First-principles data

compound, symmetry, functional, result
Mg2Al3Sn, #166, DFT-r2SCAN, Al NQCC (absolute value) 8.06 MHz; maximum aluminum nuclear quadrupole resonance (NQR) frequency 2.38 MHz
Sr2Al3Sn, #166, DFT-r2SCAN, Al NQCC (absolute value) 5.93 MHz; maximum aluminum nuclear quadrupole resonance (NQR) frequency 1.61 MHz; EFG Vzz (Sn) 15.3 ×10²¹ V/m²; asymmetry parameter of the electric field gradient at Sn 0.00
Ca2PdGa6, #164, DFT-r2SCAN, Pd NQCC (absolute value) 33.0 MHz; maximum palladium nuclear quadrupole resonance (NQR) frequency 9.89 MHz; EFG Vzz (Ga) -4.91 ×10²¹ V/m²; asymmetry parameter of the electric field gradient at Ga 0.52; Ga NQCC (absolute value) 20.3 MHz; maximum gallium nuclear quadrupole resonance (NQR) frequency 10.6 MHz
HfCoBN, #129, DFT-r2SCAN, Co NQCC (absolute value) 54.0 MHz; maximum cobalt nuclear quadrupole resonance (NQR) frequency 11.6 MHz; EFG Vzz (B) -0.33 ×10²¹ V/m²; asymmetry parameter of the electric field gradient at B 0.00; B NQCC (absolute value) 0.319 MHz; maximum boron nuclear quadrupole resonance (NQR) frequency 0.160 MHz
TaRuBe, #189, DFT-r2SCAN, Ru NQCC (absolute value) 90.8 MHz; maximum ruthenium nuclear quadrupole resonance (NQR) frequency 25.4 MHz
KCuPdS5, #11, DFT-r2SCAN, Cu NQCC (absolute value) 12.4 MHz; maximum copper nuclear quadrupole resonance (NQR) frequency 6.19 MHz
Rb2PtI4, #139, r2SCAN+rVV10, I NQCC (absolute value) 966 MHz; maximum iodine nuclear quadrupole resonance (NQR) frequency 288 MHz
LaZn, Pnma, DFT-r2SCAN, Zn NQCC (absolute value) 12.6 MHz; maximum zinc nuclear quadrupole resonance (NQR) frequency 3.77 MHz
CsK2Sn2Br7, #44, r2SCAN+rVV10, K NQCC (absolute value) 2.35 MHz; maximum potassium nuclear quadrupole resonance (NQR) frequency 1.30 MHz; EFG Vzz (Sn) -9.74 ×10²¹ V/m²; asymmetry parameter of the electric field gradient at Sn 0.67
CuSbS2, #2, r2SCAN+rVV10, Sb NQCC (absolute value) 272 MHz; maximum antimony nuclear quadrupole resonance (NQR) frequency 79.1 MHz
lautite (CuAsS), -, DFT-r2SCAN, As NQCC (absolute value) 128 MHz; maximum arsenic nuclear quadrupole resonance (NQR) frequency 67.4 MHz; EFG Vzz (S) 15.7 ×10²¹ V/m²; asymmetry parameter of the electric field gradient at S 0.06; S NQCC (absolute value) 26.4 MHz; maximum sulfur nuclear quadrupole resonance (NQR) frequency 13.2 MHz
C10H10Cl2N2O8, #14, r2SCAN+rVV10, Cl NQCC (absolute value) 0.424 MHz; maximum chlorine nuclear quadrupole resonance (NQR) frequency 0.237 MHz
BaAu2GeTe2S2, #5, r2SCAN+rVV10, S NQCC (absolute value) 20.2 MHz; maximum sulfur nuclear quadrupole resonance (NQR) frequency 11.6 MHz
Cs2RbPb2I7, I4/mmm, r2SCAN+rVV10, Rb NQCC (absolute value) 1.72 MHz; maximum rubidium nuclear quadrupole resonance (NQR) frequency 0.859 MHz; EFG Vzz (Pb) -5.16 ×10²¹ V/m²; asymmetry parameter of the electric field gradient at Pb 0.00
MnCoGa2, #139, DFT-r2SCAN, Co NQCC (absolute value) 78.0 MHz; maximum cobalt nuclear quadrupole resonance (NQR) frequency 16.7 MHz; EFG Vzz (Ga) -3.44 ×10²¹ V/m²; asymmetry parameter of the electric field gradient at Ga 0.00; Ga NQCC (absolute value) 14.2 MHz; maximum gallium nuclear quadrupole resonance (NQR) frequency 7.11 MHz
ZrNiPt, #63, DFT-r2SCAN, Ni NQCC (absolute value) 14.6 MHz; maximum nickel nuclear quadrupole resonance (NQR) frequency 7.30 MHz